Q: What does DFT (r2SCAN) give for a pair made of a F-on-C substitution and a Mg-on-Si substitution in 4H-SiC (polytype 4H, defect charge +1, positions: Si (4-fold C coordination, 1.88-1.89 Å) and C (4-fold Si coordination, 1.88-1.90 Å))?
A: The C Bader charge averaged over 2 atoms located 3.6 Å from the center of the defect is -2.74 e, the C Bader charge averaged over 2 atoms located 3.9 Å from the center of the defect is -2.73 e, the Si Bader charge averaged over 2 atoms located 3.9 Å from the center of the defect is 2.75 e and the Bader charge of one Si atom 4.0 Å from the defect center is 2.73 e.

Task: estimate the r2SCAN ΔSCF on r2SCAN+rVV10 geometries result for a C atom (bonded to 2 C and N) of intact adsorbed aniline on amorphous Si₃N₄ surface bearing 4.3 F nm⁻² and 4.3 NH nm⁻² (adsorbate coverage of 0.86 per nm²) (remark: not checked against measurements; one small patch, and a learned potential made the glass; the surface is metastable, as it has a lower form).
Answer: C 1s core-level shift (CLS) referenced to C bonded to N and 2 C atoms in gas-phase PhNH2 -0.09 eV, initial-state part of the C 1s shift (relative to C bonded to N and 2 C in gaseous aniline) 1.06 eV and final-state (screening) part of the C 1s shift (relative to C bonded to N and 2 C in gaseous aniline) -1.15 eV

Task: estimate the DFT (r2SCAN) result for a pair made of an Al-on-Si substitution and a Zr-on-Si substitution in quartz (SiO₂) in P3₂21 (most favourable atomic arrangement for each defect charge) (remark: the supercell may bias an open shell's anisotropy; not checked against measurements).
Answer: formation energy sensitivity to equibiaxial tensile strain in the (001) plane for the defect with charge 0, ∂E_form/∂ε -119 meV/%, rate of change of the formation energy with uniaxial-stress tensile strain along [100], q = 0, lowest value over orientations -83 meV/% and strain derivative of the defect formation energy for uniaxial stress along [100] (tensile strain positive), charge state 0, maximum over defect orientations -6 meV/%

Task: estimate the HSE06 ΔSCF on r2SCAN geometries result for a pair made of a Sn-on-Hf substitution and a Cu interstitial defect in baddeleyite-type HfO₂ (charge -1, atom: Sn with 6 O at 2.09 to 2.68 Å and 1 Cu at 2.42 Å, part of the defect) (remark: such values missed their lab check, which had only other elements).
Answer: Sn 3d core-level shift with respect to Sn_Hf in the 0 charge state -2.17 eV

Task: estimate the r2SCAN+rVV10//rev-vdW-DF2 result for CpH adsorbed on Al/Cu-terminated η2-CuAl(001) (axes b < c < a) (remark: the same calculation in rev-vdW-DF2 missed its lab check on binding energies).
Answer: G_ads (harmonic), 10 Pa, 200 °C -0.36 eV, G_ads (harmonic), 10 Pa, 300 °C -0.08 eV and G_ads (harmonic), 10 Pa, 400 °C 0.20 eV

Task: estimate the PBEsol ΔSCF on r2SCAN+rVV10 geometries result for a Si atom (in SiH3; bonded to 3 H, and to O of the surface) of the adsorbed product of the step O-H* + SiH3(NiPr2) → O-SiH3* + HNiPr2 on hydroxylated cubic bixbyite Y₂O₃(111) (3.1 bridging OH/nm²) (adsorbate coverage of 0.52 per nm²) (remark: its lab check passed, but had no case like this; the product may have lower forms).
Answer: Si 2p3/2 binding energy (referenced to the vacuum level of the adsorbate-free surface, calibrated to one measured line) 105.49 eV

Q: What does ωB97M-V//PBE0-D3(BJ) give for the gas-phase reaction [AlMe2Br]2 → 2 AlMe2Br?
A: The ΔG_rxn at 500 K and 1 bar is 24 kJ mol⁻¹ and the ΔG_rxn at 700 K and 1 bar is -14 kJ mol⁻¹.

Q: What does DD-PBE0 on HSE06 geometries give for a Rh-on-In substitution in bixbyite In₂O₃ in Ia3̄ (charge +1, spin 1/2, on the In site with 6 O at a mean 2.18 Å, about Ci symmetry, nucleus: Rh with 6 O at 1.99 to 2.05 Å, part of the defect and with the most spin) (remark: transition-metal guests' couplings missed their lab check; the orbital term is left out, and may be large)?
A: The ¹⁰³Rh isotropic hyperfine parameter a is 40.7 MHz and the anisotropic ¹⁰³Rh hyperfine constant b (A∥ = a + 2b) is 25.2 MHz.

Task: estimate the hybrid DFT (HSE06) result for V_N near the Al₀.₅Ga₀.₅N/GaN(0001) interface, with the Al₀.₅Ga₀.₅N pseudomorphic (0.9 Å into GaN from interface 2, N-face GaN (0001̄) / Al₀.₅Ga₀.₅N, mixed 1 Al, 3 Ga coordination) (remark: one site in one model; this method missed its lab check; includes rebonding).
Answer: offset ΔQ of the potential energy minima in the configuration coordinate diagram, +3/+1 7.4 amu^½ Å

Q: What does rev-vdW-DF2 give for cyclo[CCHCHCHCH] adsorbed on Mo/N-terminated β-Mo2N(001)?
A: The closest C(ads)–Mo(surf) contact is 2.12 angstrom, the closest H(ads)–Mo(surf) contact is 2.06 angstrom, the longest intra-adsorbate C-C bond length is 1.47 angstrom and the d_max(C-H) within the adsorbate is 1.14 angstrom.

Q: What does hybrid DFT (HSE06) give for Si replacing Hf near the interface of an amorphous HfO₂ layer on amorphous In₃GaZn₂O₈ (a-In₃GaZn₂O₈ side, 0.2 Å from interface 1, site with 6 O nearest neighbors) (remark: one site in one model)?
A: The spin-only total magnetic moment of the supercell, charge state 0 is 0.00 μB, the shortest bond length of the Si atom, to O, charge state 0 is 1.635 angstrom and the IAO atomic charge of Si for the defect in charge state 0 is 1.63 e.

Q: What does LAK ΔSCF on r2SCAN geometries give for an O atom (bonded to 1 B at 1.35 Å, 1 Zr at 1.97 Å and 1 Ti at 2.13 Å; bonded to the added B; 1.7 Å into the monoclinic ZrO2(010) from the electrode's outer plane) at interstitial B (1.2 Å outside the electrode's outer plane) in a stack of MIM structure with a monoclinic ZrO₂(010) dielectric, TiN(001) electrodes and 5.5 × 10¹⁴ cm⁻² of excess O (remark: atoms' shifts narrowly missed their lab check; one small model of the interface; includes a wider rearrangement of the stack; the shift's zero is unsure by a few tenths of an eV)?
A: The O 1s core-level binding-energy shift ΔE_B from the mean peak position 3 to 5.5 Å from the metal in monoclinic ZrO₂(010) with the defect absent is 1.26 eV.

Q: What does ωB97M-V/SMD//B3LYP-D4 give for the aqueous cleavage of the Si-O bond of Si(OH)3-OSiH3 (a cluster model of SiO2) by acid hydrolysis with H3O⁺ (4 further explicit waters, etchant at 1 mol/L, associative path) (remark: this method missed its lab check; probably too high, as the hydronium must stay beside the bond)?
A: The ΔE_el(separated reactants → product complex) is -25.9 kJ mol⁻¹.

Q: What does DFT (PBEsol) give for the fcc Rh(111) / ~10 Å melt-quenched Ti₂ON / fcc Rh(111) junction (lowest total energy of 3 small trial structures, bottom layer first, close-packed directions parallel, both leads aligned with one another) (remark: the same calculation in r2SCAN missed its lab check; a learned potential made the glass)?
A: The unrelaxed work of separation at the weakest rigid cut is 3.88 J m⁻², the relaxed work of separation at the weakest rigid cut is 3.72 J m⁻², the unrelaxed work of separation of the lower Rh/Ti₂ON interface is 6.13 J m⁻² and the rigid W_sep at the Ti₂ON/upper Rh interface is 5.28 J m⁻².

Task: estimate the RPBE//rev-vdW-DF2 result for the reaction Si3H8* → SiH3SiHSiH3* + H* on Si-terminated IrSi(011) (axes b < a < c) precovered with 4.4 PF3 per nm² (1.57 nm² cell) (remark: an adsorbate has partly split).
Answer: reverse barrier height, E_b,rev, from products at infinite separation on the surface 1.66 eV

Q: What does optB88-vdW//rev-vdW-DF2 give for the reaction TiCpCl3(g) + 5 Al(C2H5)3(g) → Al3Ti(s) + AlCp(g) + AlCl3(g) + 15 C2H4(g) + 15/2 H2(g) (remark: this method missed its lab check, putting depositions too far uphill)?
A: The reaction energy (electronic) is 14.53 eV, the reaction free energy at 200 °C with each gas at 1 bar is 1.07 eV, the reaction free energy at 300 °C with each gas at 1 bar is -1.28 eV and the reaction free energy at 400 °C with each gas at 1 bar is -3.60 eV.

Task: estimate the RPBE//rev-vdW-DF2 result for cleavage of AlI₃* into AlI₂* + I* on an Al₃Ta(110) slab terminated by Al and pre-covered by 8.6 CH₃O per nm² (cell cross-section 1.4 nm^2) (remark: the layer has a lower arrangement that the search missed; the surface itself rearranges; only an estimate, as no saddle converged).
Answer: E_a,app (from the gas-phase reactant) 1.83 eV

Q: What does harmonic transition-state theory on optB88-vdW//rev-vdW-DF2 give for the surface step MoO₂Br₂* + SiH₃* → MoO₂Br* + SiH₃Br* at MoSi₂(110) in its tetragonal phase with mixed Mo/Si termination (remark: the same calculation in rev-vdW-DF2 missed its lab check on barriers; close to its periodic image, so may depend on the cell's size)?
A: The log10 of the site-normalized forward rate constant in s⁻¹ at unit coverages, 200 °C is 6.1, the log10 of the site-normalized forward rate constant in s⁻¹ at unit coverages, 300 °C is 7.4, the log10 of the site-normalized forward rate constant in s⁻¹ at unit coverages, 400 °C is 8.3 and the log10(k_rev/s⁻¹) at 300 °C, per site at unit coverages is 8.5.

Q: What does DD-PBE0 on HSE06 geometries give for a pair made of a Ca-on-Al substitution and a Cl-on-O substitution in corundum (Al₂O₃) (charge +1, spin 1/2, about C1 symmetry, nucleus: Al with 6 O at 1.85 to 1.97 Å, 1.87 Å from the atom with the most spin)?
A: The net unpaired spin inside the atomic Voronoi polyhedron is -0.005 electrons.

Task: estimate the HSE06 on r2SCAN geometries result for an O atom (bonded to 2 In and 2 Ga; to 2 In and 1 Ga without the defect; 2.70 Å from the defect) at interstitial H (charge -1; as a hydroxyl; nearest metals Ga at 2.4 Å, Ga at 2.6 Å, In at 2.7 Å, Ga at 2.9 Å and In at 2.9 Å) in amorphous In-Ga oxide (In:Ga = 1:2) (remark: such values missed their lab check; a learned potential made the glass; metals trap two of the electrons, and in HSE06 such forms are almost never as stable as charge +1; includes a lasting rearrangement of the glass).
Answer: ¹⁷O C_Q -4.34 MHz

Task: estimate the r2SCAN+rVV10 on r2SCAN geometries result for the recoil ejection of SO2 from the surface of monolayer of MoS2, then modified (S replaced by 2 O: 5.7 per nm²) (kick along the outward normal to the group SO2 as a whole, which has 2 S-O bonds to the surface and whose S lies 0.71 Å below the highest atom, 1.40 nm² cell at 0 K) (remark: not checked against measurements).
Answer: energy to remove a neutral SO₂ fragment to infinity without any relaxation 4.27 eV

Task: estimate the rev-vdW-DF2 result for H loss from adsorbed CH₂CHCH₂ to give CH₂CHCH* and H* on the Co/Si termination of CoSi(100) in the presence of preadsorbed Si (13.7 atoms nm⁻²) (cell cross-section 1.17 nm^2) (remark: the surface itself rearranges; the layer rearranges into a higher form than its reference, and a lower one may exist).
Answer: d_TS(C-H), breaking bond 1.90 angstrom, magnitude of the imaginary frequency at the transition state in the rigid-slab approximation 609 cm⁻¹, transition-state net Bader charge of the adsorbate -2.34 e and E_ZPE(TS) − E_ZPE(IS) -0.19 eV

Q: What does r2SCAN+rVV10 give for the band of the Al-N stretch of NH bonded to Al and Hf (mixed with the bend of NH bonded to Al and Hf; twist of NH2 bonded to Al and Hf; one mode per cell) at the reacting site before the step N-H* + N-Hf(NH2)3* → (N)2Hf(NH2)2* + NH3 (earlier: HfCl4 binds at N-H and loses Cl as HCl, then NH3 replaces the grafted group's Cl with NH2, releasing HCl (three times)) on NH₂/H-terminated AlN(101̄0) (one NH₂ on each surface Al, one H on each surface N) (supercell cross-section 0.9 nm²) (remark: not checked against measurements)?
A: The surface-normal component of the infrared intensity per cell is 43 km/mol.

Task: estimate the RPBE//rev-vdW-DF2 result for the reaction Zr(CH3O)(MeCp)2(CH3)* → Zr(CH3O)(MeCp)2* + CH3* on Si-terminated ZrSi2(021) (axes c < a < b) (remark: only an estimate, as no saddle converged).
Answer: E_a from the adsorbed reactant 0.01 eV and E_a,app (from the gas-phase reactant) 0.07 eV